Calculated properties

Q: What does r²SCAN give for Ti₄PdZn₃ in Pmma?
A: The states at the Fermi level per eV per atom of its element (Ti 3d) is 0.98, the states at the Fermi level per eV per atom of its element (Pd 4d) is 0.28 and the states at the Fermi level per eV per atom of its element (Zn 3d) is 0.017.

Q: What does r²SCAN give for MgAg₂Zn₁₀ in Fmmm?
A: The states at the Fermi level per eV per atom of its element (Ag 4d) is 0.031 and the states at the Fermi level per eV per atom of its element (Zn 3d) is 0.006.

Task: estimate the r²SCAN+rVV10 result for NiSeS in P3m1.
Answer: states at the Fermi level per eV per atom of its element (Ni 3d) 0.49, states at the Fermi level per eV per atom of its element (Se 4p) 0.38 and states at the Fermi level per eV per atom of its element (S 3p) 0.32

Q: What does r²SCAN give for Sc₆Ni₂Pt in Immm?
A: The states at the Fermi level per eV per atom of its element (Sc 3d) is 0.96, the states at the Fermi level per eV per atom of its element (Ni 3d) is 0.35 and the states at the Fermi level per eV per atom of its element (Pt 5d) is 0.13.